Relaxed structures from a DFT study of Fe on Si's site at the Si core of the basal 90° Shockley partial in SiC (P63mc)

They can include metastable forms and reference structures, such as a clean host or a free molecule. Learned potentials proposed many of the starting structures, and made any amorphous part.

The defect in the dipole's cell (C448FeSi447, net moment 4 μB), relaxed in r2SCAN:
896
Lattice="19.5527 -20.1928 -1.5565 17.7566 20.1928 1.5522 0 0 12.3107" pbc="T T T"
Si 8.975 -2.387 -0.185
C 8.89 -5.505 -0.063
C 17.584 -17.965 -0.013
Si 19.373 -17.342 -0.008
C 19.457 -15.449 -0.009
Si 15.936 -14.8 -0.008
Si 21.245 -14.823 -0.011
C 15.969 -12.908 -0.008
C 21.284 -12.92 -0.013
Si 14.203 -12.283 -0.007
Si 19.513 -12.288 -0.011
Si 24.853 -12.309 -0.02
C 14.203 -10.407 -0.009
C 19.521 -10.395 -0.011
C 24.866 -10.397 -0.015
Si 12.428 -9.795 -0.01
Si 17.742 -9.766 -0.01
Si 23.084 -9.755 -0.012
Si 28.433 -9.76 -0.017
C 12.411 -7.92 -0.017
C 17.721 -7.873 -0.01
C 23.076 -7.843 -0.01
C 28.442 -7.831 -0.01
Si 8.883 -7.355 -0.034
Si 14.171 -7.285 -0.011
Si 19.49 -7.241 -0.01
Si 24.858 -7.197 -0.01
Si 30.234 -7.206 -0.018
C 14.13 -5.407 -0.009
C 19.437 -5.35 -0.009
C 24.829 -5.284 -0.005
C 30.261 -5.289 -0.022
Si 10.645 -4.888 -0.019
Si 5.409 -4.812 -0.021
Si 15.874 -4.749 -0.007
Si 21.202 -4.705 -0.01
Si 32.084 -4.693 -0.012
Si 26.619 -4.617 0.028
C 10.653 -3.057 -0.009
C 5.491 -2.926 -0.019
C 15.774 -2.858 0
C 21.087 -2.809 -0.013
C 32.168 -2.791 -0.017
Si 13.989 -2.255 0.002
Si 3.791 -2.238 0.011
Si 19.267 -2.197 -0.007
Si 24.642 -2.113 0.008
Si 30.38 -2.119 -0.037
C 13.785 -0.367 0.026
C 19.057 -0.312 -0.004
C 36.011 -0.304 -0.004
C 26.564 -2.682 0.087
C 4.056 -0.346 0.072
Si 5.934 0.243 0.123
Si 11.991 0.228 0.07
Si 27.166 0.546 0.357
Si 9.406 0.204 1.201
C 8.072 -3.028 1.362
Si 25.077 0.545 1.396
C 8.968 2.095 1.413
C 20.235 -17.98 1.534
C 22.121 -15.465 1.53
C 16.808 -15.433 1.53
Si 23.921 -14.85 1.522
Si 18.586 -14.808 1.528
C 13.322 -12.895 1.532
C 18.624 -12.912 1.528
C 23.954 -12.938 1.521
Si 16.857 -12.282 1.528
Si 22.179 -12.294 1.526
C 11.548 -10.417 1.529
C 16.86 -10.399 1.528
C 22.191 -10.393 1.527
C 27.54 -10.408 1.522
Si 9.773 -9.811 1.525
Si 15.083 -9.779 1.528
Si 20.409 -9.761 1.528
Si 25.76 -9.753 1.524
C 9.765 -7.945 1.512
C 15.063 -7.895 1.526
C 20.392 -7.861 1.529
C 25.762 -7.83 1.528
Si 11.529 -7.327 1.526
Si 16.824 -7.258 1.529
Si 22.168 -7.224 1.529
Si 27.549 -7.187 1.533
C 6.257 -5.456 1.516
C 11.509 -5.465 1.529
C 16.773 -5.372 1.531
C 22.12 -5.329 1.53
C 27.557 -5.266 1.545
Si 8.03 -4.878 1.457
Si 13.242 -4.788 1.529
Si 18.527 -4.726 1.531
Si 23.893 -4.673 1.532
Si 29.385 -4.656 1.531
C 2.889 -2.871 1.542
C 13.168 -2.897 1.541
C 18.413 -2.833 1.532
C 23.778 -2.778 1.534
C 29.456 -2.758 1.531
Si 6.373 -2.358 1.526
Si 11.397 -2.312 1.525
Si 16.611 -2.217 1.54
Si 21.94 -2.173 1.531
Si 33.117 -2.176 1.527
C 21.696 -0.291 1.529
C 33.355 -0.282 1.503
Si 19.895 0.329 1.539
Si 35.161 0.337 1.526
Si 29.938 0.382 1.499
C 14.381 2.177 1.549
C 19.721 2.221 1.54
C 30.121 2.229 1.486
C 24.881 2.393 1.531
Si 5.183 2.797 1.544
Si 10.752 2.757 1.515
Si 16.152 2.821 1.545
Si 21.464 2.866 1.537
Si 31.852 2.882 1.546
C 5.25 4.698 1.536
C 10.687 4.66 1.53
C 16.066 4.712 1.541
C 21.392 4.75 1.544
C 31.918 4.77 1.549
Si 7.057 5.308 1.508
Si 12.469 5.316 1.539
Si 17.836 5.355 1.542
Si 23.143 5.406 1.549
C 7.078 7.231 1.526
C 12.443 7.227 1.54
C 17.796 7.251 1.543
C 23.116 7.285 1.547
C 28.424 7.309 1.55
Si 10.654 7.854 1.537
Si 16.012 7.87 1.542
Si 21.339 7.888 1.544
C 10.657 9.773 1.541
C 16.006 9.765 1.543
C 21.327 9.766 1.542
C 26.644 9.773 1.54
Si 14.229 10.402 1.543
Si 19.557 10.397 1.543
Si 24.867 10.382 1.541
C 24.866 12.25 1.535
C 14.251 12.308 1.546
C 19.571 12.287 1.544
Si 16.04 12.929 1.546
Si 21.347 12.899 1.542
C 16.096 14.823 1.549
C 21.389 14.781 1.543
Si 17.892 15.45 1.549
Si 27.662 -2.09 1.6
C 11.156 -0.422 1.591
C 1.346 -0.317 1.552
C 16.393 -0.331 1.557
Si 3.153 0.303 1.568
Si 14.571 0.284 1.582
C 3.355 2.194 1.552
Si 26.629 3.01 1.571
C 26.648 4.857 1.566
Si 28.418 5.431 1.558
Si 26.65 7.91 1.551
C 18.006 17.346 1.556
Si 16.257 17.994 1.552
C 28.164 -0.236 1.711
C 6.746 -0.523 1.758
C 8.278 -0.527 2.471
Si 8.809 -2.358 2.905
Si 8.883 -7.341 3.046
C 8.879 -5.481 3.02
Si 10.618 -4.833 3.049
Si 24.687 -2.115 3.041
C 30.806 -0.254 3.02
C 24.423 -0.23 2.999
Si 22.558 0.363 3.048
Si 7.942 2.719 2.971
C 7.955 4.642 3.026
C 17.58 -17.963 3.068
Si 19.371 -17.34 3.07
C 19.455 -15.447 3.068
Si 15.956 -14.778 3.071
Si 21.243 -14.822 3.067
C 15.979 -12.896 3.07
C 21.283 -12.919 3.065
Si 14.207 -12.283 3.071
Si 19.512 -12.287 3.067
Si 24.855 -12.311 3.058
C 14.206 -10.408 3.068
C 19.52 -10.395 3.067
C 24.867 -10.398 3.063
Si 12.431 -9.799 3.066
Si 17.741 -9.767 3.068
Si 23.085 -9.755 3.065
Si 28.432 -9.76 3.063
C 12.418 -7.929 3.06
C 17.72 -7.874 3.068
C 23.077 -7.843 3.067
C 28.442 -7.83 3.072
Si 14.173 -7.286 3.064
Si 19.489 -7.241 3.068
Si 24.859 -7.197 3.067
Si 30.235 -7.207 3.074
C 14.133 -5.408 3.064
C 19.435 -5.352 3.07
C 24.834 -5.286 3.067
C 30.263 -5.29 3.082
Si 5.41 -4.818 3.065
Si 15.874 -4.747 3.07
Si 21.2 -4.707 3.068
Si 32.089 -4.698 3.073
Si 26.624 -4.617 3.074
C 5.497 -2.94 3.073
C 10.576 -2.938 3.056
C 15.771 -2.854 3.077
C 21.081 -2.814 3.068
C 32.183 -2.803 3.078
C 26.578 -2.681 3.077
Si 3.786 -2.248 3.081
Si 13.98 -2.249 3.084
Si 19.264 -2.199 3.072
Si 30.413 -2.117 3.072
C 13.7 -0.367 3.139
C 3.974 -0.349 3.11
C 19.048 -0.315 3.071
C 36.001 -0.302 3.076
Si 5.767 0.24 3.146
Si 0.505 0.322 3.094
Si 17.247 0.311 3.084
Si 32.561 0.364 3.055
C 6.07 2.131 3.067
C 11.662 2.119 3.086
C 17.068 2.204 3.081
C 22.349 2.248 3.079
C 32.716 2.254 3.08
C 27.369 2.37 3.116
Si 2.49 2.831 3.093
Si 13.452 2.782 3.089
Si 18.823 2.844 3.077
Si 24.064 2.933 3.095
Fe 29.251 2.902 3.125
Si 34.49 2.87 3.077
C 13.376 4.681 3.08
C 18.738 4.731 3.08
C 24.025 4.803 3.1
C 29.283 4.861 3.116
Si 9.759 5.279 3.064
Si 15.156 5.335 3.081
Si 20.498 5.374 3.081
Si 25.777 5.448 3.108
Si 31.066 5.411 3.092
C 9.758 7.208 3.074
C 15.121 7.239 3.081
C 20.461 7.263 3.082
C 25.766 7.313 3.094
Si 7.978 7.864 3.069
Si 13.332 7.86 3.081
Si 18.681 7.879 3.081
Si 23.991 7.905 3.087
Si 29.307 7.907 3.089
C 13.331 9.767 3.082
C 18.671 9.766 3.082
C 23.982 9.771 3.08
Si 11.553 10.419 3.08
Si 16.897 10.399 3.082
Si 22.21 10.391 3.081
C 11.568 12.343 3.084
C 16.918 12.297 3.084
C 22.216 12.271 3.08
Si 13.367 12.95 3.084
Si 18.699 12.918 3.084
Si 23.99 12.868 3.074
C 13.413 14.849 3.085
C 18.754 14.808 3.087
Si 20.539 15.428 3.085
Si 15.223 15.467 3.087
C 15.329 17.366 3.089
Si 18.912 17.979 3.095
Si 11.821 0.219 3.186
Si 27.855 0.627 3.364
Si 8.34 0.213 4.293
C 8.058 -3.007 4.496
Si 30.008 0.582 4.472
C 8.796 2.081 4.502
C 20.234 -17.978 4.608
Si 22.04 -17.358 4.611
C 22.121 -15.463 4.604
C 16.81 -15.433 4.61
Si 18.588 -14.808 4.609
Si 23.92 -14.848 4.597
C 13.321 -12.889 4.612
C 18.625 -12.912 4.607
C 23.954 -12.937 4.597
Si 16.858 -12.28 4.609
Si 22.179 -12.294 4.603
C 11.549 -10.411 4.606
C 16.86 -10.397 4.608
C 22.191 -10.393 4.604
C 27.539 -10.409 4.599
Si 9.772 -9.809 4.6
Si 15.083 -9.777 4.606
Si 20.409 -9.76 4.606
Si 25.76 -9.753 4.602
C 9.765 -7.945 4.585
C 15.062 -7.892 4.605
C 20.394 -7.859 4.607
C 25.761 -7.828 4.606
Si 11.528 -7.324 4.59
Si 16.824 -7.257 4.607
Si 22.17 -7.221 4.606
Si 27.544 -7.178 4.611
C 6.257 -5.462 4.597
C 11.508 -5.459 4.582
C 16.772 -5.372 4.609
C 22.127 -5.324 4.606
C 27.536 -5.243 4.623
Si 8.021 -4.868 4.556
Si 13.248 -4.799 4.603
Si 18.526 -4.726 4.609
Si 23.904 -4.666 4.604
Si 29.341 -4.608 4.607
C 2.892 -2.865 4.621
C 13.182 -2.919 4.612
C 18.412 -2.834 4.611
C 23.812 -2.763 4.595
C 29.342 -2.636 4.603
Si 11.416 -2.365 4.626
Si 6.377 -2.299 4.609
Si 16.612 -2.218 4.616
Si 21.952 -2.172 4.6
Si 33.128 -2.174 4.609
C 1.361 -0.317 4.641
C 16.406 -0.332 4.622
C 21.698 -0.292 4.577
C 33.359 -0.281 4.608
Si 14.595 0.286 4.639
Si 19.894 0.328 4.6
Si 35.161 0.339 4.618
Si 25.141 0.404 4.59
C 3.37 2.189 4.635
C 14.397 2.18 4.622
C 19.717 2.22 4.615
C 24.937 2.291 4.641
Si 10.683 2.684 4.598
Si 5.204 2.782 4.628
Si 16.16 2.824 4.62
Si 21.459 2.866 4.616
Si 31.925 2.952 4.627
C 10.654 4.619 4.609
C 5.257 4.688 4.615
C 16.07 4.714 4.619
C 21.39 4.752 4.62
C 31.951 4.815 4.629
Si 7.064 5.295 4.588
Si 12.451 5.295 4.615
Si 17.838 5.357 4.619
Si 23.136 5.418 4.627
C 7.08 7.223 4.604
C 12.435 7.216 4.617
C 17.798 7.252 4.62
C 23.112 7.292 4.625
C 28.42 7.314 4.634
Si 10.652 7.855 4.614
Si 16.013 7.87 4.619
Si 21.337 7.891 4.622
Si 26.648 7.914 4.631
C 10.657 9.773 4.618
C 16.006 9.765 4.621
C 21.326 9.768 4.62
C 26.642 9.775 4.618
Si 14.229 10.404 4.621
Si 19.556 10.397 4.621
Si 24.867 10.385 4.618
C 14.251 12.311 4.623
C 19.57 12.287 4.622
C 24.866 12.255 4.612
Si 16.04 12.93 4.623
Si 21.346 12.898 4.62
C 16.096 14.825 4.625
C 21.389 14.779 4.622
Si 17.892 15.451 4.626
C 18.004 17.35 4.633
Si 16.253 17.995 4.63
Si 27.403 -2.057 4.665
C 6.595 -0.403 4.688
Si 3.181 0.298 4.667
C 30.221 2.379 4.737
Si 26.645 2.988 4.68
C 26.65 4.841 4.656
Si 28.417 5.438 4.65
C 11.025 -0.535 4.835
C 26.961 -0.206 4.784
C 9.483 -0.555 5.512
Si 8.975 -2.387 5.97
C 17.59 -17.965 6.147
Si 19.377 -17.341 6.15
C 19.458 -15.448 6.147
Si 15.941 -14.795 6.148
Si 21.246 -14.823 6.145
C 15.97 -12.905 6.146
C 21.285 -12.92 6.143
Si 14.205 -12.276 6.148
Si 19.513 -12.287 6.145
Si 24.853 -12.309 6.135
C 14.204 -10.402 6.145
C 19.521 -10.395 6.145
C 24.866 -10.397 6.141
Si 12.429 -9.791 6.144
Si 17.742 -9.765 6.146
Si 23.084 -9.754 6.143
Si 28.433 -9.76 6.139
C 12.412 -7.917 6.138
C 17.721 -7.873 6.146
C 23.077 -7.843 6.145
C 28.442 -7.83 6.145
Si 8.883 -7.353 6.121
Si 14.171 -7.284 6.144
Si 19.49 -7.241 6.146
Si 24.859 -7.196 6.145
Si 30.235 -7.206 6.138
C 8.89 -5.504 6.093
C 14.13 -5.407 6.146
C 19.437 -5.35 6.146
C 24.831 -5.282 6.149
C 30.261 -5.289 6.134
Si 10.645 -4.888 6.136
Si 5.409 -4.812 6.134
Si 15.875 -4.749 6.148
Si 21.202 -4.705 6.145
Si 32.081 -4.689 6.144
C 10.653 -3.057 6.146
C 5.491 -2.926 6.137
C 21.087 -2.81 6.141
C 32.162 -2.781 6.14
Si 19.267 -2.198 6.148
Si 30.372 -2.111 6.126
C 24.255 -0.258 6.092
C 30.628 -0.217 6.079
Si 22.5 0.353 6.123
Si 32.502 0.38 6.125
C 11.688 2.121 6.141
Si 7.953 2.723 6.09
C 7.958 4.645 6.125
Si 9.759 5.283 6.144
Si 7.978 7.864 6.146
Si 26.621 -4.613 6.181
C 15.774 -2.858 6.155
C 26.571 -2.671 6.236
Si 13.989 -2.255 6.158
Si 3.791 -2.238 6.166
Si 24.648 -2.114 6.161
C 13.785 -0.367 6.182
C 4.056 -0.345 6.227
C 19.057 -0.313 6.15
C 36.012 -0.303 6.15
Si 11.991 0.228 6.226
Si 0.501 0.323 6.168
Si 17.241 0.311 6.164
C 6.1 2.14 6.184
C 17.066 2.203 6.161
C 22.338 2.247 6.153
C 32.722 2.26 6.169
C 27.517 2.367 6.223
Si 13.464 2.794 6.152
Si 18.822 2.841 6.157
Si 24.054 2.939 6.16
Si 34.497 2.87 6.166
Si 29.275 2.957 6.207
C 13.381 4.688 6.155
C 18.738 4.729 6.158
C 24.02 4.807 6.162
C 29.292 4.825 6.186
Si 15.158 5.338 6.156
Si 20.497 5.374 6.16
Si 25.774 5.448 6.186
Si 31.064 5.426 6.168
C 9.759 7.211 6.151
C 15.122 7.24 6.157
C 20.46 7.263 6.161
C 25.764 7.314 6.172
Si 13.333 7.859 6.155
Si 18.681 7.879 6.16
Si 23.99 7.906 6.165
Si 29.308 7.919 6.166
C 13.333 9.765 6.158
C 18.67 9.766 6.16
C 23.981 9.772 6.158
Si 11.555 10.414 6.158
Si 16.897 10.399 6.16
Si 22.209 10.391 6.159
C 11.574 12.332 6.162
C 16.918 12.298 6.162
C 22.216 12.271 6.158
Si 13.369 12.948 6.164
Si 18.699 12.919 6.161
Si 23.991 12.866 6.153
C 13.418 14.848 6.167
C 18.754 14.809 6.164
Si 20.54 15.43 6.163
Si 15.225 15.466 6.166
C 15.335 17.365 6.17
Si 18.914 17.98 6.175
Si 5.934 0.243 6.278
Si 27.186 0.552 6.529
Si 9.406 0.204 7.356
C 8.072 -3.028 7.518
Si 8.03 -4.877 7.613
Si 25.086 0.539 7.555
C 8.968 2.095 7.568
C 20.238 -17.98 7.69
C 22.122 -15.465 7.685
C 16.808 -15.433 7.686
Si 23.921 -14.85 7.677
Si 18.586 -14.808 7.685
C 13.325 -12.883 7.687
C 18.624 -12.912 7.683
C 23.954 -12.938 7.677
Si 16.856 -12.282 7.684
Si 22.179 -12.294 7.681
C 11.548 -10.411 7.685
C 16.86 -10.398 7.684
C 22.191 -10.393 7.682
C 27.539 -10.408 7.677
Si 9.772 -9.807 7.681
Si 15.084 -9.778 7.685
Si 20.409 -9.761 7.684
Si 25.76 -9.753 7.679
C 9.765 -7.942 7.667
C 15.063 -7.894 7.682
C 20.392 -7.861 7.685
C 25.762 -7.83 7.683
Si 11.53 -7.326 7.682
Si 16.824 -7.257 7.685
Si 22.168 -7.224 7.684
Si 27.548 -7.186 7.688
C 6.257 -5.456 7.671
C 11.509 -5.465 7.685
C 16.773 -5.372 7.687
C 22.12 -5.329 7.685
C 27.556 -5.265 7.698
Si 13.242 -4.788 7.685
Si 18.527 -4.726 7.686
Si 23.893 -4.674 7.686
Si 29.384 -4.656 7.687
C 2.89 -2.871 7.697
C 13.168 -2.897 7.696
C 18.413 -2.833 7.687
C 23.779 -2.779 7.685
C 29.454 -2.759 7.687
Si 6.373 -2.358 7.682
Si 11.397 -2.312 7.681
Si 16.61 -2.217 7.695
Si 21.941 -2.174 7.684
Si 33.118 -2.174 7.683
C 11.156 -0.422 7.747
C 1.346 -0.317 7.706
C 16.392 -0.332 7.712
C 21.699 -0.292 7.679
C 33.36 -0.281 7.656
Si 3.154 0.303 7.723
Si 14.57 0.284 7.737
Si 19.896 0.329 7.691
Si 35.165 0.338 7.68
Si 29.928 0.399 7.687
C 3.356 2.195 7.707
C 14.38 2.177 7.704
C 19.72 2.22 7.696
C 30.087 2.29 7.736
C 24.909 2.389 7.704
Si 5.184 2.797 7.7
Si 10.752 2.757 7.67
Si 16.151 2.821 7.699
Si 21.463 2.866 7.694
Si 31.864 2.894 7.707
C 5.25 4.698 7.691
C 10.687 4.66 7.685
C 16.065 4.712 7.696
C 21.391 4.751 7.7
C 31.922 4.78 7.705
C 26.661 4.852 7.732
Si 7.057 5.308 7.664
Si 12.469 5.316 7.694
Si 17.835 5.356 7.697
Si 23.14 5.407 7.707
Si 28.423 5.463 7.715
C 7.078 7.231 7.681
C 12.443 7.226 7.695
C 17.796 7.251 7.698
C 23.114 7.286 7.704
C 28.423 7.325 7.705
Si 10.654 7.854 7.692
Si 16.011 7.87 7.698
Si 21.338 7.889 7.7
Si 26.648 7.918 7.707
C 10.657 9.773 7.696
C 16.006 9.765 7.699
C 21.327 9.767 7.698
C 26.642 9.778 7.695
Si 14.229 10.402 7.698
Si 19.556 10.397 7.699
Si 24.866 10.385 7.696
C 14.251 12.309 7.701
C 19.571 12.288 7.7
C 24.865 12.252 7.691
Si 16.04 12.93 7.701
Si 21.347 12.899 7.697
C 16.096 14.824 7.704
C 21.389 14.781 7.698
Si 17.892 15.45 7.705
C 18.006 17.347 7.711
Si 16.257 17.995 7.708
Si 27.662 -2.088 7.76
Si 26.66 2.998 7.756
C 6.746 -0.523 7.914
C 28.159 -0.235 7.895
C 8.278 -0.527 8.627
Si 8.809 -2.358 9.061
C 24.412 -0.235 9.149
Si 7.942 2.719 9.127
C 17.583 -17.965 9.222
Si 19.371 -17.341 9.226
C 19.454 -15.448 9.224
Si 15.949 -14.784 9.226
Si 21.242 -14.822 9.222
C 15.977 -12.899 9.225
C 21.283 -12.92 9.22
Si 14.207 -12.28 9.228
Si 19.511 -12.288 9.223
Si 24.855 -12.311 9.213
C 14.206 -10.407 9.225
C 19.52 -10.395 9.223
C 24.867 -10.398 9.218
Si 12.431 -9.798 9.223
Si 17.741 -9.768 9.224
Si 23.085 -9.755 9.221
Si 28.432 -9.759 9.219
C 12.418 -7.928 9.217
C 17.72 -7.875 9.224
C 23.077 -7.844 9.222
C 28.441 -7.83 9.227
Si 8.883 -7.341 9.202
Si 14.173 -7.286 9.22
Si 19.489 -7.242 9.224
Si 24.859 -7.198 9.222
Si 30.235 -7.206 9.23
C 8.879 -5.48 9.176
C 14.133 -5.408 9.22
C 19.435 -5.352 9.225
C 24.832 -5.288 9.222
C 30.263 -5.29 9.237
Si 5.41 -4.818 9.221
Si 10.618 -4.832 9.205
Si 15.874 -4.747 9.225
Si 21.2 -4.707 9.223
Si 32.089 -4.698 9.229
Si 26.622 -4.619 9.228
C 5.497 -2.94 9.228
C 10.576 -2.937 9.211
C 15.771 -2.854 9.232
C 21.082 -2.815 9.222
C 32.184 -2.804 9.234
C 26.572 -2.686 9.229
Si 3.786 -2.248 9.236
Si 13.98 -2.249 9.24
Si 19.264 -2.199 9.227
Si 24.683 -2.118 9.195
Si 30.415 -2.114 9.224
C 19.048 -0.315 9.224
C 30.824 -0.253 9.168
C 36.003 -0.303 9.231
Si 0.506 0.322 9.249
Si 17.247 0.311 9.239
Si 22.555 0.362 9.2
Si 32.567 0.36 9.209
C 6.07 2.131 9.223
C 11.662 2.119 9.241
C 17.067 2.204 9.235
C 22.35 2.248 9.233
C 32.716 2.253 9.237
Si 2.491 2.831 9.249
Si 13.452 2.782 9.244
Si 18.82 2.844 9.232
Si 34.491 2.87 9.235
C 7.955 4.642 9.181
C 13.376 4.681 9.235
C 18.737 4.731 9.235
C 29.298 4.852 9.247
Si 9.759 5.279 9.22
Si 15.155 5.335 9.237
Si 20.495 5.375 9.236
Si 31.069 5.435 9.244
C 9.758 7.208 9.23
C 15.121 7.239 9.237
C 20.459 7.264 9.237
C 25.766 7.314 9.248
Si 7.978 7.864 9.224
Si 13.332 7.86 9.236
Si 18.68 7.879 9.236
Si 23.99 7.907 9.242
Si 29.309 7.918 9.244
C 13.331 9.767 9.238
C 18.67 9.766 9.237
C 23.981 9.772 9.236
Si 11.553 10.419 9.236
Si 16.897 10.399 9.237
Si 22.209 10.392 9.236
C 11.568 12.343 9.239
C 16.918 12.298 9.239
C 22.216 12.272 9.236
Si 18.699 12.918 9.239
Si 23.99 12.869 9.229
Si 13.367 12.951 9.239
C 18.754 14.808 9.242
C 13.412 14.851 9.24
Si 20.539 15.428 9.24
Si 15.223 15.467 9.242
C 15.329 17.366 9.244
C 13.7 -0.367 9.294
C 3.974 -0.35 9.266
Si 5.767 0.24 9.302
Si 11.821 0.219 9.342
C 27.524 2.38 9.3
Si 24.066 2.932 9.253
Si 29.277 3.001 9.258
C 24.025 4.804 9.255
Si 25.778 5.449 9.264
Si 18.913 17.98 9.25
Si 27.877 0.569 9.599
Si 8.34 0.213 10.448
Si 29.974 0.537 10.625
C 9.766 -7.947 10.74
Si 11.528 -7.325 10.746
C 11.508 -5.46 10.738
Si 8.021 -4.869 10.712
C 8.058 -3.007 10.651
C 21.693 -0.292 10.73
Si 25.116 0.389 10.749
C 8.796 2.081 10.658
Si 7.064 5.295 10.743
C 20.234 -17.978 10.764
Si 22.04 -17.359 10.767
C 22.121 -15.464 10.759
C 16.805 -15.435 10.764
Si 18.584 -14.81 10.764
Si 23.92 -14.849 10.752
C 13.321 -12.895 10.766
C 18.623 -12.913 10.763
C 23.954 -12.937 10.752
Si 16.856 -12.283 10.765
Si 22.179 -12.294 10.758
C 11.548 -10.415 10.763
C 16.859 -10.399 10.764
C 22.191 -10.393 10.76
C 27.539 -10.409 10.754
Si 9.773 -9.811 10.756
Si 15.083 -9.778 10.763
Si 20.409 -9.76 10.761
Si 25.76 -9.753 10.758
C 15.062 -7.893 10.761
C 20.393 -7.859 10.762
C 25.76 -7.829 10.762
Si 16.824 -7.257 10.762
Si 22.17 -7.222 10.762
Si 27.544 -7.178 10.767
C 6.257 -5.462 10.753
C 16.772 -5.372 10.764
C 22.126 -5.324 10.762
C 27.534 -5.244 10.778
Si 13.248 -4.8 10.759
Si 18.526 -4.726 10.764
Si 23.904 -4.667 10.76
Si 29.338 -4.607 10.762
C 2.892 -2.865 10.777
C 13.182 -2.919 10.768
C 18.412 -2.833 10.766
C 23.81 -2.764 10.75
C 29.336 -2.636 10.756
Si 11.416 -2.365 10.781
Si 6.377 -2.299 10.764
Si 16.612 -2.218 10.771
Si 21.95 -2.172 10.755
Si 33.131 -2.176 10.764
Si 27.38 -2.063 10.825
C 6.595 -0.403 10.843
C 1.361 -0.317 10.797
C 16.407 -0.332 10.777
C 33.366 -0.285 10.761
Si 3.181 0.298 10.823
Si 14.596 0.286 10.795
Si 19.891 0.328 10.754
Si 35.163 0.337 10.773
C 3.37 2.189 10.791
C 14.396 2.18 10.778
C 19.714 2.22 10.768
C 24.951 2.288 10.782
C 30.142 2.387 10.773
Si 10.683 2.684 10.754
Si 5.204 2.782 10.784
Si 16.159 2.824 10.775
Si 21.454 2.866 10.767
Si 31.894 2.934 10.778
Si 26.662 2.977 10.824
C 10.654 4.619 10.765
C 5.257 4.688 10.771
C 16.07 4.714 10.774
C 21.387 4.752 10.774
C 26.657 4.837 10.804
C 31.94 4.806 10.78
Si 12.451 5.295 10.771
Si 17.838 5.357 10.774
Si 23.134 5.42 10.78
Si 28.423 5.445 10.795
C 7.08 7.223 10.759
C 12.435 7.216 10.773
C 17.797 7.252 10.775
C 23.11 7.294 10.779
C 28.423 7.314 10.784
Si 10.652 7.855 10.769
Si 16.012 7.87 10.775
Si 21.336 7.892 10.777
Si 26.649 7.916 10.784
C 10.657 9.773 10.773
C 16.006 9.765 10.776
C 21.325 9.769 10.775
C 26.643 9.776 10.772
Si 14.229 10.404 10.775
Si 19.555 10.397 10.776
Si 24.868 10.386 10.773
C 14.251 12.311 10.777
C 19.57 12.287 10.777
C 24.867 12.256 10.768
Si 16.04 12.93 10.778
Si 21.346 12.899 10.776
C 16.096 14.825 10.78
C 21.389 14.779 10.777
Si 17.892 15.451 10.781
C 18.005 17.349 10.788
Si 16.255 17.994 10.785
C 26.891 -0.232 10.947
C 11.025 -0.535 10.991
C 9.483 -0.555 11.668
C 30.653 -0.241 12.217
Si 7.953 2.723 12.246
C 24.233 -0.259 12.254
Si 0.5 0.323 12.324
Si 17.242 0.311 12.32
Si 22.488 0.353 12.28
Si 32.499 0.37 12.276
C 6.1 2.14 12.339
C 11.689 2.121 12.297
C 17.066 2.203 12.317
C 22.332 2.247 12.299
C 32.711 2.254 12.309
Si 13.464 2.794 12.308
Si 18.822 2.841 12.312
Si 24.047 2.939 12.297
Si 29.268 2.934 12.331
Si 34.487 2.867 12.313
C 7.958 4.645 12.281
C 13.381 4.688 12.31
C 18.738 4.729 12.314
C 24.019 4.808 12.309
C 29.291 4.81 12.332
Si 9.759 5.283 12.299
Si 15.159 5.338 12.311
Si 20.497 5.374 12.315
Si 31.06 5.418 12.323
Si 25.773 5.45 12.331
C 9.759 7.211 12.307
C 15.122 7.24 12.313
C 20.461 7.263 12.316
C 25.764 7.314 12.322
Si 7.978 7.864 12.301
Si 13.333 7.859 12.311
Si 18.681 7.879 12.315
Si 23.99 7.906 12.318
Si 29.309 7.913 12.322
C 13.333 9.765 12.313
C 18.67 9.766 12.315
C 23.981 9.772 12.313
Si 11.555 10.414 12.313
Si 16.897 10.399 12.315
Si 22.209 10.391 12.314
C 11.574 12.332 12.317
C 16.918 12.298 12.317
C 22.216 12.271 12.313
Si 13.369 12.947 12.318
Si 18.699 12.919 12.317
Si 23.991 12.865 12.309
C 13.419 14.845 12.321
C 18.754 14.809 12.319
Si 20.54 15.43 12.319
Si 15.226 15.465 12.321
C 15.337 17.362 12.324
Si 18.914 17.98 12.33
C 27.505 2.36 12.372
